Simulation summary

When a (10-10)-oriented surface of hexagonal Ti$_{2}$Co$_{3}$Si (P6$_{3}$/mmc) (film thickness 12.4 Å) is calculated with optB88-vdW, the electronic DOS in a window of about ±0.2 eV centered on the Fermi energy is 1.052 states/eV per atom.
When the (101) surface of ZrBi (P4/nmm) (13.4 Å film) is calculated with HSE, the electronic DOS in a window of about ±0.2 eV centered on the Fermi energy is 0.500 states/eV per atom.
When HfZr3S6 (C2/m) is calculated with optB88-vdW, the electronic DOS in a window of about ±0.2 eV centered on the Fermi energy is 0.475 states/eV per atom.
We ran GGA-PBEsol on a (100)-oriented surface of orthorhombic PdAg$_{3}$ (Pmmn) (film thickness 4.7 Å) and found that its electronic DOS in a window of about ±0.2 eV centered on the Fermi energy is 0.369 states/eV per atom.
When the (11-20) surface of Y3AsS2 (P-3m1) (3.9 Å film) is calculated with DFT-LDA (remark: doubtful), the electronic DOS in a window of about ±0.2 eV centered on the Fermi energy is 0.739 states/eV per atom.
We ran GGA-PBEsol on a (101)-oriented surface of tetragonal NbGa (I4$_{1}$/amd) (film thickness 10.7 Å) and found that its electronic DOS in a window of about ±0.2 eV centered on the Fermi energy is 0.568 states/eV per atom.
We ran GGA-PBEsol on a (010)-oriented surface of orthorhombic Zr$_{2}$Ti$_{3}$C$_{5}$ (Immm) (film thickness 8.9 Å) and found that its electronic DOS in a window of about ±0.2 eV centered on the Fermi energy is 0.173 states/eV per atom.
When a (110)-oriented surface of monoclinic SrCaAg (C2/m) (film thickness 12.1 Å) is calculated with HSE, the electronic DOS in a window of about ±0.2 eV centered on the Fermi energy is 0.653 states/eV per atom.
When a slab cut parallel to the (101) plane of ScZrSe (thickness ≈ 10 Å, indices referred to the ordered cell, Y substituted for the outermost Sc) is calculated with vdW-DF2, the electronic DOS in a window of about ±0.2 eV centered on the Fermi energy is 0.931 states/eV per atom.
We ran OFR2 on a (11-20)-oriented surface of rhombohedral CuGePSe (R3m) (film thickness 17.3 Å) and found that its electronic DOS in a window of about ±0.2 eV centered on the Fermi energy is 0.169 states/eV per atom.
When hexagonal ScRhAs (P-62m) is calculated with MS0, the electronic DOS in a window of about ±0.2 eV centered on the Fermi energy is 0.670 states/eV per atom.
When Hf4RuRh3 (I4/mmm) is calculated with r²SCAN+SOC, the electronic DOS in a window of about ±0.2 eV centered on the Fermi energy is 0.746 states/eV per atom.
We ran r²SCAN+SOC on tetragonal CaZrIr$_{2}$ (P4/mmm) and found that its electronic DOS in a window of about ±0.2 eV centered on the Fermi energy is 0.311 states/eV per atom and its average electron speed at the Fermi level is 7.250 10⁵ m/s.
When a (101)-oriented surface of tetragonal MoO$_{2}$ (film thickness 7.8 Å) is calculated with GGA-PBEsol, the electronic DOS in a window of about ±0.2 eV centered on the Fermi energy is 0.451 states/eV per atom.
We ran WC on a slab cut parallel to the (110) plane of TiRu$_{2}$Si (about 15 Å thick, with germanium in place of the outermost silicon) and found that its electronic DOS in a window of about ±0.2 eV centered on the Fermi energy is 0.313 states/eV per atom.
We ran GGA-PBEsol on trigonal RuCo$_{3}$ (P-3m1) and found that its electronic DOS in a window of about ±0.2 eV centered on the Fermi energy is 0.975 states/eV per atom, its degree of spin polarisation around E$_{F}$ is -23.65 % and its largest local magnetic moment (spin contribution) is 1.658 μB.
We ran GGA-PBEsol on the (101) surface of Sc5Co4Ga (P4/mmm) (9.2 Å film) and found that its electronic DOS in a window of about ±0.2 eV centered on the Fermi energy is 0.707 states/eV per atom and its largest local magnetic moment (spin contribution) is 0.973 μB.
We ran GGA-PBEsol on a (11-20)-oriented surface of trigonal CoNi$_{3}$Cu$_{2}$ (P3m1) (film thickness 7.4 Å) and found that its electronic DOS in a window of about ±0.2 eV centered on the Fermi energy is 1.087 states/eV per atom, its degree of spin polarisation around E$_{F}$ is -64.32 % and its largest local magnetic moment (spin contribution) is 1.940 μB.
We ran rev-vdW-DF2 on hexagonal HfPdAs (P-62m) and found that its electronic DOS in a window of about ±0.2 eV centered on the Fermi energy is 0.590 states/eV per atom.
We ran r²SCAN on a (110)-oriented surface of tetragonal V$_{5}$W$_{4}$Cr (P4/mmm) (film thickness 4.3 Å) and found that its electronic DOS in a window of about ±0.2 eV centered on the Fermi energy is 1.448 states/eV per atom.
We ran r²SCAN on a (10-10)-oriented surface of hexagonal Ca$_{2}$Pd$_{3}$Sb (P6$_{3}$/mmc) (film thickness 14.5 Å) and found that its electronic DOS in a window of about ±0.2 eV centered on the Fermi energy is 0.492 states/eV per atom.
We ran HSE on B1 YSb and found that its electronic DOS in a window of about ±0.2 eV centered on the Fermi energy is 0.091 states/eV per atom.
When a (110)-oriented surface of monoclinic Y$_{8}$Zn$_{2}$In (C2/m) (film thickness 9.6 Å) is calculated with r²SCAN, the electronic DOS in a window of about ±0.2 eV centered on the Fermi energy is 1.184 states/eV per atom.
When a (001)-oriented surface of tetragonal MgScZr (P4/nmm) (film thickness 13.4 Å) is calculated with TASK, the electronic DOS in a window of about ±0.2 eV centered on the Fermi energy is 0.859 states/eV per atom.